Computed values

## Bi$_{2}$SbS$_{4}$ [Imma, No. 74], [100] axis strained uniaxially by +2%
BEEF-vdW results
DOS near E$_{F}$ (about ±0.4 eV): 0.354 states/eV per atom

## RaSrCaFeS$_{6}$ [F-43m, No. 216], alternating spin-up and spin-down (001) planes
PBEsol results
DOS near E$_{F}$ (about ±0.4 eV): 0.821 states/eV per atom
largest local magnetic moment (spin contribution): 2.007 μB
E − E$_{FM}$ (reference started ferromagnetic): 35.20 meV per Fe atom

## CaPdGa [P2$_{1}$/c, No. 14]
HSE12s results
DOS near E$_{F}$ (about ±0.4 eV): 0.324 states/eV per atom

## SnSiNi$_{6}$Ge$_{4}$ [P6/mmm, No. 191]
PBEsol results
remark: doubtful
DOS near E$_{F}$ (about ±0.4 eV): 0.572 states/eV per atom

## LuCu$_{6}$O$_{8}$ [Fm-3m, No. 225]
SCAN results
DOS near E$_{F}$ (about ±0.4 eV): 0.431 states/eV per atom

## WTi2IrO8 [Cmm2], +0.75% uniaxial strain along [001]
MGGAC results
DOS near E$_{F}$ (about ±0.4 eV): 0.235 states/eV per atom

## InGaAl3O8 [Cm]
LAK results
remark: doubtful: the average over energy may be far from the value at the Fermi level itself, and can even change the other way
DOS near E$_{F}$ (about ±0.4 eV): 0.410 states/eV per atom

## CrPd$_{4}$Au$_{3}$ [I4/mmm, No. 139], non-spin-polarized
r2SCAN results
DOS near E$_{F}$ (about ±0.4 eV): 1.119 states/eV per atom

## Pt$_{2}$PdSe$_{6}$ [P-31m, No. 162], 33% unlike-species pairs, P-31m ordering
LDA results
DOS near E$_{F}$ (about ±0.4 eV): 0.343 states/eV per atom

## TaW$_{3}$SSe$_{7}$ [Cm, No. 8]
LDA results
DOS near E$_{F}$ (about ±0.4 eV): 0.274 states/eV per atom

## Co$_{5}$CuIn$_{6}$ [Cmmm, No. 65]
r2SCAN results
DOS near E$_{F}$ (about ±0.4 eV): 0.520 states/eV per atom
DOS spin polarization near E$_{F}$: -39.76 %
largest local magnetic moment (spin contribution): 1.306 μB

## NbW [Cmmm, No. 65]
r2SCAN results
DOS near E$_{F}$ (about ±0.4 eV): 0.739 states/eV per atom

## TaO [I-4m2]
HSE06 results
DOS near E$_{F}$ (about ±0.4 eV): 0.520 states/eV per atom

## Co$_{2}$Ge [Pnma, No. 62], non-spin-polarized
r2SCAN results
DOS near E$_{F}$ (about ±0.4 eV): 0.978 states/eV per atom
energy relative to the ferromagnetically initialized state: 97.35 meV per Co atom

## CoIrPt$_{4}$Al$_{8}$ [C2/m, No. 12], ε$_{biax}$ = -0.8% in the (010) plane
r2SCAN results
DOS near E$_{F}$ (about ±0.4 eV): 0.170 states/eV per atom
strain-induced change in total energy: 2.039 meV atom⁻¹
direction-averaged in-plane stress σ$_{ip}$ (positive for tension): -2.781 GPa

## Ta3WAl12 [Immm], +3% biaxial strain in the (001) plane
r2SCAN results
DOS near E$_{F}$ (about ±0.4 eV): 0.275 states/eV per atom
direction-averaged in-plane stress σ$_{ip}$ (positive for tension): 9.631 GPa